In/Ta co-substituted Pca2₁ Hf0.5Zr0.5O2 (In on 6.25% of cation sites, Ta on 6.25% of cation sites) (stress-free, one quasi-random Hf14Zr14In2Ta2O64 cell, single domain, axis 1 the long one and 3 along the polarization as counted from fluorite) was studied in r2SCAN+rVV10 (remark: not checked against measurements), where its piezoelectric strain coefficient d33 equals -2.4 pm/V, its piezoelectric strain coefficient d31 equals -3.6 pm/V, its piezoelectric strain coefficient d32 equals -2.0 pm/V, its piezoelectric strain coefficient d15 equals -3.0 pm/V, its piezoelectric strain coefficient d24 equals 7.3 pm/V and its effective thin-film piezoelectric constant d33,f, clamped in plane, along c equals -4.05 pm/V.
a free pair of neutral chromium and antimony atoms (lowest electronic state found, relative to the separate atoms) was studied in scalar-relativistic r2SCAN (remark: not checked against measurements), where its interatomic potential at 0.7 Å equals 619.5 eV, its interatomic potential at 0.8 Å equals 384.5 eV, its interatomic potential at 0.9 Å equals 251.2 eV, its interatomic potential at 1 Å equals 166.8 eV, its interatomic potential at 1.1 Å equals 110.7 eV and its interatomic potential at 1.2 Å equals 72.55 eV.
one C atom on free-standing monolayer h-BN with a divacancy (at the transition state for passing through) was studied in HSE06-D3(BJ) on r2SCAN+rVV10 geometries (remark: the top is a crossing of two spin states, not a saddle), where its total spin magnetic moment equals 2 μB and its theoretical Γ-point band gap (70-atom sheet supercell) equals 1.35 eV.
A Ga atom (bonded to 4 O; 3.60 Å from the defect) at an O vacancy holding two H (charge +2; as one H on metal and a hydroxyl; the missing O was bonded to 2 In and 1 Ga; nearest metals Ga at 1.9 Å, In at 2.3 Å, In at 2.3 Å, Ga at 3.6 Å and In at 3.7 Å) in amorphous In-Ga oxide (In:Ga = 1:1) was studied in r2SCAN (remark: such values missed their lab check; a learned potential made the glass), where its nuclear quadrupole coupling constant C_Q of ⁷¹Ga equals 7.1 MHz and its EFG tensor asymmetry equals 0.38.
A C atom (in C5MoO5; bonded to O and Mo; one of 3 alike) of the adsorbed product of the step Mo(CO)6 → Mo(CO)5* + CO* on bare W(110) slab (coverage 0.88 per nm²) was studied in r2SCAN ΔSCF on r2SCAN+rVV10 geometries (remark: its lab check passed, but had no case like this; the product may have lower forms), where its carbon 1s electron binding energy below the Fermi level after calibration against a single experimental peak equals 285.85 eV.
A Cl atom (bonded to Zr, and to Mg of the surface; one of 4 alike) of intact adsorbed ZrCl4 on bare MgO(100) surface (coverage 0.71 per nm²) was studied in r2SCAN on r2SCAN+rVV10 geometries (remark: a bond of the surface opens), where its Bader charge on Cl in the ground state equals -0.70 e, its net Bader charge of the core-ionized chlorine atom, core-hole charge included equals 0.02 e and its adsorbate's uptake of Bader electrons in response to core ionisation (overstates the charge transfer) equals 0.15.
SiH2N(CH3)2* → SiHN(CH3)2* + H* on the Si-terminated NiSi2(111) surface was studied in RPBE//rev-vdW-DF2 (remark: not checked against measurements), where its reaction energy at infinite separation of the adsorbed species equals -0.13 eV.
Within HSE06, SnNi2Sc2 (P4/mbm) (r2SCAN structure) is found to have a mean Fermi velocity vF of 5.98 ×10⁵ m/s.
A surface Mo atom (bonded to 10 Mo, and to 2 C of the adsorbate; level with the adsorbate-free surface's top heavy atom; one of 2 alike) beside intact adsorbed 3-hexyne on bare Mo(110) (coverage 0.89 per nm²) was studied in RPBE ΔSCF on r2SCAN+rVV10 geometries (remark: its lab check passed, but had no case like this), where its molybdenum 3d5/2 electron binding energy below the Fermi level after calibration against a single experimental peak equals 227.83 eV and its Mo 3d5/2 BE shift from the substrate signal equals -0.06 eV.
the H-transfer step from adsorbed CHNH to the Rh(111) surface, CHNH* → HCN* + H* was studied in harmonic transition-state theory on r2SCAN+rVV10//rev-vdW-DF2 (remark: the same calculation in rev-vdW-DF2 missed its lab check on barriers; the slab's lower magnetic state isn't used), where its 200 °C forward rate constant, log10(k/s⁻¹) equals 2.5, its 300 °C forward rate constant, log10(k/s⁻¹) equals 4.4, its 400 °C forward rate constant, log10(k/s⁻¹) equals 5.8 and its log10 of the reverse rate constant in s⁻¹ at 300 °C, per site at unit coverages equals 4.1.
Within r2SCAN on r2SCAN+rVV10 geometries, one He atom in amorphous Si4O5N2 (at one cell's bottleneck, in a ring of 7 Si, 1 N and 6 O atoms, centred 1.94 Å from the nearest atom of the undisturbed glass, closest contact He to O 2.20 Å) (remark: not checked against measurements; a learned potential made the glass) is found to have an Ea for permeation (highest transition state on the easiest route through the glass vs. the free gas) of 0.65 eV and a bottleneck energy of the easiest diffusion path through the glass, relative to the most stable site of 0.64 eV.
Within HSE06 on r2SCAN geometries, an In atom (bonded to 5 O; to 6 O without the defect; 2.55 Å from the defect) at an O vacancy (charge +2; the missing O was bonded to 2 In and 1 Ga; nearest metals In at 2.6 Å, In at 2.6 Å, Zn at 2.8 Å, In at 2.9 Å and Ga at 3.1 Å) in amorphous phase of InGaZnO4 (270 K/ps quench) (remark: such values missed their lab check, which had only other elements; a learned potential made the glass) is found to have an indium-115 quadrupolar coupling C_Q of 292 MHz.
B(NMe2)3 adsorbed on bare Cu(111) (coverage 1.14 per nm², intact) was studied in r2SCAN+rVV10, where its q_ads (Bader, net) equals -0.01 e and its change in surface work function due to the adsorbate equals -0.95 eV.
Within harmonic transition-state theory on rev-vdW-DF2, RuCl(CO)* dissociation to RuCl* and CO* on the Al-terminated RuAl(100) surface at a precoverage of 5.6 I nm⁻² (1.07 nm² cell) (remark: this method missed its lab check on clean surfaces' barriers; the surface itself rearranges; the barrier may be too high, as the path starts above the reactants' lowest state; the saddle has no imaginary mode on a rigid slab) is found to have a log10 of the reverse rate constant in s⁻¹ at 300 °C, per site at unit coverages of 6.0.
A B atom (bonded to 3 Cl, and to N of the surface) of intact adsorbed BCl3 on amorphous Si3N4 bearing 4.3 NH2 groups and 4.3 NH groups per square nanometer (coverage 0.86 per nm²) was studied in HSE06 ΔSCF on r2SCAN+rVV10 geometries (remark: not checked against measurements; one small patch, and a learned potential made the glass; the surface is metastable, as it has a lower form), where its boron 1s core-electron binding energy shift (ΔCEBE) from B bonded to 3 Cl in gaseous BCl3 equals -3.75 eV.
Within PBE0-D3(BJ)/SMD//B3LYP-D4, F⁻-induced Ge–Si bond scission in the SiGe model cluster Ge(SiH3)F2-SiH3 in water (3 further explicit waters, etchant at 1 mol/L, an alternative to the lowest path found, associative path) (remark: this method missed its lab check; rough, as a constrained structure stands in for a saddle; ωB97M-V's barriers for Ge and SiGe are far above those from measured etch rates) is found to have an activation free energy at 25 °C (largest rise from the reactants or any earlier minimum) of 143.2 kJ mol⁻¹.
solid Ga(py)Cl3 (molecular crystal, space group P21/c, 4 formula units per primitive cell) was studied in rev-vdW-DF2 (remark: this method missed its lab check on differences between like compounds; this functional's sublimation energies depend on the pseudopotentials), where its ΔE_sub (static, no vibrations) equals 114.0 kJ mol⁻¹, its molar enthalpy of sublimation at T = 298 K, taken as the electronic sublimation energy minus 2RT equals 109.0 kJ mol⁻¹, its rigid-molecule static sublimation energy (in-crystal molecular geometry) equals 122.7 kJ mol⁻¹ and its conformational energy change from the in-crystal to the relaxed gas-phase geometry equals -8.7 kJ mol⁻¹.
A Zn atom (bonded to 5 O; 3.58 Å from the defect) at an O vacancy (charge 0; the missing O was bonded to 4 In; nearest metals In at 1.9 Å, In at 2.1 Å, In at 2.2 Å, In at 2.4 Å and Zn at 3.5 Å) in amorphous indium zinc oxide with an atomic In:Zn ratio of 1:1 was studied in LAK on r2SCAN geometries (remark: such values missed their lab check; a learned potential made the glass; it may ionize in a larger cell), where its ⁶⁷Zn quadrupolar coupling constant C_Q equals -12.2 MHz.
the gas-phase reaction Zn(vinyl)2 → Zn(vinyl) + vinyl was studied in a collision-limit estimate on CCSD(T)//PBE0-D3(BJ) (remark: not checked against measurements), where its upper bound on log10(k∞/s⁻¹) at 200 °C equals -20.2, its upper bound on log10(k∞/s⁻¹) at 300 °C equals -13.4 and its upper bound on log10(k∞/s⁻¹) at 400 °C equals -8.6.
The Sn_S defect in 3R-MoS2 (R3m) (on the 3a site with 3 Mo neighbours at a mean 2.40 Å, with the pure elements as reservoirs) was studied in HSE06 (remark: not checked against measurements), where its formation energy (EF = Eg/2) equals 3.01 eV, its favored charge state for the Fermi level at the gap center equals -1 e, its ΔEf(q = 0) with the Fermi energy at the VBM equals 3.18 eV, its ΔEf(q = -1) with the Fermi energy at the VBM equals 3.68 eV and its ΔEf(q = -2) with the Fermi energy at the VBM equals 4.53 eV.
an adlayer of chd on Ru(10-11) (0.93 nm² cell, chd: 1,3-cyclohexadiene) was studied in rev-vdW-DF2 (remark: not checked against measurements; at best metastable in rev-vdW-DF2), where its average binding energy per adsorbate at 1.1 per nm², with negative meaning bound equals -2.73 eV.
Within a collision-limit estimate on r2SCAN-D4//PBE0-D3(BJ), the gas-phase reaction Ti(nPr)(NMe2)3 → Ti(NMe2)3 + nPr (remark: not checked against measurements) is found to have an upper bound on log10(k∞/s⁻¹) at 200 °C of -7.0, an upper bound on log10(k∞/s⁻¹) at 300 °C of -2.3 and an upper bound on log10(k∞/s⁻¹) at 400 °C of 1.0.
The Br_O defect in SnZn2O4 (P4_122) (on the 8d site with 3 Zn + 1 Sn neighbours at a mean 2.04 Å) was studied in DD-RSH-CAM, where its minimum Br–Zn interatomic distance in charge state +1 equals 2.48 Å and its displacement of Br from the lattice site in charge state +1 equals 0.41 Å.
Within r2SCAN+rVV10, H2O adsorbed on bare θ-TaN(0001), ending in Ta (coverage 1.12 per nm², intact) (remark: this method missed its lab check; the surface is metastable, as it has a lower form; at best metastable, as a reacted form is lower in r2SCAN+rVV10) is found to have an adsorption energy E_ads (negative = exothermic) of -0.93 eV.
polar orthorhombic (Pca21) Hf0.25Zr0.75O2 with uncompensated vacancies on 3.12% of the O sites (stress-free, one quasi-random Zr24Hf8O62 cell) was studied in PBEsol (remark: not checked against measurements), where its average clamped static dielectric constant equals 25.3, its mean optical dielectric constant equals 5.97, its εa at fixed strain (static, long axis) equals 22.4, its ε22(0), electronic plus ionic, at fixed strain equals 27.5 and its clamped static relative permittivity along the polar axis c equals 25.8.
the gas-phase DEA reaction SbHBr + e⁻ → SbBr⁻ + H was studied in ωB97M-V//ωB97X-D3(BJ) (remark: not checked against measurements), where its thermochemical threshold at 0 K equals 0.89 eV.
an interstitial N2 molecule in amorphous In-Ga-Zn oxide (In:Ga:Zn = 2:3:1) (charge 0, as an N2 molecule, with N bonded to no metal, and N bonded to no metal) was studied in r2SCAN (remark: a learned potential made the glass), where its N–N bond distance equals 1.093 Å, its highest harmonic vibrational frequency of the defect atoms (host fixed) equals 2414 cm-1 and its average Bader effective charge of the N in question equals -0.01 e.
GaN (P6_3mc) (wurtzite structure, in shear on (11-20) along [0001], other stresses relaxed) was studied in r2SCAN (remark: past the first instability in r2SCAN), where its effective elastic constant of the slowest sound wave at shear strain γ = 35% equals -17.5 GPa.
N at the coincidence interface of Rh(111) with Ti(0001) (one solute atom per 1.00 nm², matched at 16:13 surface cells, rotated by 13.9°, Ti strained by 1.6% and 1.6%) was studied in r2SCAN (remark: this method missed its lab check; an idealized interface, with no sites tried inside the Ti; a lower, rearranged form isn't counted; the conductor would break within itself first), where its Δ(2γ_int) per solute atom in the Rice-Wang model, solute on the Rh fracture surface (negative = embrittling) equals 1.53 eV and its Δ(2γ_int), solute on the Rh fracture surface equals 0.24 J/m2.
bare TiN(100) following oxygen adsorption, 8.4 × 10¹⁴ cm⁻² O added (0.71 nm² cell) was studied in r2SCAN+rVV10 (remark: a rebuilt layer, which a real surface needn't reach; from a provisional projection; the slab may be too thin), where its avg. ICOHP (Ti–N back bonds, intact), before modification, surface Ti binding 2 added O equals -3.39 eV and its ⟨ICOHP⟩ of intact Ti–N backbonds, after modification, surface Ti with 2 added O equals -4.98 eV.
Within r2SCAN, an extra Al atom in amorphous NbN (relaxed from the largest voids, mean over sites) (remark: this method missed its lab check; a learned potential made the glass; the glass settled further at some sites; single hops understate the barrier to diffusion) is found to have an energy barrier of the most facile single hop of 1.64 eV and a saddle-point solution energy of the lowest-barrier hop vs. bulk Al of 1.53 eV.
Within r2SCAN+rVV10, a top Ga atom (originally bonded to 3 F and 2 O) carrying 2 dmae (the surface has 2 F fewer; dmae = 2-dimethylaminoethoxide) on fluorinated β-phase Ga2O3(010) with 11.6 F per square nanometre (1.37 nm² cell) (remark: a state may be metastable; the surface is metastable, as it has a lower form) is found to have a Bader charge q of the gallium atom of 2.03 e, a total ligand charge from Bader analysis of -0.92 e, a Δz(Ga), outward positive of 0.00 Å, a shortest gallium–surface bond length of 1.85 Å and a no. of Ga-surface bonds left of 3.